First-principles data

wurtzite CdSe (P63mc) with an Br-for-Se substitution level of 1.39%, 2.4×10²⁰ per cm³, periodic array of neutral dopants, at the undoped r2SCAN+rVV10 lattice, no spin-orbit coupling | TASK on r2SCAN geometries (remark: the same calculation in HSE06 missed its lab check) | computed Δ(EC − EV) on doping for the host-like band edges -0.017 eV
α-Ga2O3 (R-3c) doped with Nb on 6.25% of the Ga sites (2.6×10²¹ cm⁻³), periodic array of neutral dopants, at the undoped r2SCAN lattice, no spin-orbit coupling | LAK on r2SCAN geometries (remark: the same calculation in HSE06 missed its lab check) | computed Δ(EC − EV) on doping for the host-like band edges 0.303 eV
2H-MoS2 (P63/mmc) with F on 6.25% of the S sites (2.3×10²¹ cm⁻³), bulk layered crystal, periodic array of neutral dopants, at the undoped r2SCAN+rVV10 lattice, site symmetry m, no spin-orbit coupling | LAK on r2SCAN+rVV10 geometries (remark: not checked against measurements; another form is close in energy, and other methods may prefer it; other states lie between the host-like edges) | computed Δ(EC − EV) on doping for the host-like band edges 0.048 eV
GaSb (F-43m) with Ge on 3.12% of the Ga sites (5.5×10²⁰ cm⁻³), periodic array of neutral dopants, at the undoped r2SCAN+rVV10 lattice, no spin-orbit coupling | LAK on r2SCAN geometries (remark: the same calculation in HSE06 missed its lab check) | computed Δ(EC − EV) on doping for the host-like band edges -0.069 eV
wurtzite-structure CdS (P6₃mc) with an Ga concentration of 1.2×10²¹ cm⁻³, i.e. 6.25% of the Cd replaced, periodic array of neutral dopants, at the undoped r2SCAN+rVV10 lattice, no spin-orbit coupling | DFT (r2SCAN) (remark: the same calculation in HSE06 missed its lab check) | computed Δ(EC − EV) on doping for the host-like band edges -0.215 eV
2H-MoSe2 (P63/mmc) substitutionally doped with sulfur to 6.7×10²⁰ cm⁻³ (2.08% of the selenium sites), bulk layered crystal, periodic array of neutral dopants, at the undoped r2SCAN+rVV10 lattice, no spin-orbit coupling | TASK on r2SCAN+rVV10 geometries (remark: the same calculation in HSE06 missed its lab check) | computed Δ(EC − EV) on doping for the host-like band edges 0.001 eV
BAs (F-43m) with Be on 3.12% of the B sites (1.1×10²¹ cm⁻³), periodic array of neutral dopants, at the undoped r2SCAN lattice, no spin-orbit coupling | LAK on r2SCAN geometries (remark: the same calculation in HSE06 missed its lab check) | computed Δ(EC − EV) on doping for the host-like band edges -0.060 eV
MgZnO2, Pmc2₁ phase, with 12.5% of Mg replaced by Nb (2.6 × 10^21 cm^-3), ordered alloy, periodic array of neutral dopants, at the undoped r2SCAN lattice, no spin-orbit coupling | HSE06 on r2SCAN geometries (remark: this method missed its lab check) | computed Δ(EC − EV) on doping for the host-like band edges -0.209 eV
hydrogen-doped cubic SrTiO3 (space group Pm-3m), 2.08% O-site substitution, 1.0×10²¹ cm⁻³, periodic array of neutral dopants, at the undoped r2SCAN lattice, no spin-orbit coupling | DFT (r2SCAN) (remark: the same calculation in HSE06 missed its lab check) | computed Δ(EC − EV) on doping for the host-like band edges 0.151 eV
Sn-doped GaN (P63mc, 2.78% of N sites substituted, 1.2×10²¹ cm⁻³), periodic array of neutral dopants, at the undoped r2SCAN lattice, no spin-orbit coupling | DFT (r2SCAN) (remark: not checked against measurements) | computed Δ(EC − EV) on doping for the host-like band edges 0.187 eV
InAlP2 (space group P-4m2) in which Be replaces 6.25% of the Al atoms (6.8×10²⁰ cm⁻³), ordered alloy, periodic array of neutral dopants, at the undoped r2SCAN lattice, no spin-orbit coupling | HSE06 on r2SCAN geometries (remark: this method missed its lab check) | computed Δ(EC − EV) on doping for the host-like band edges -0.047 eV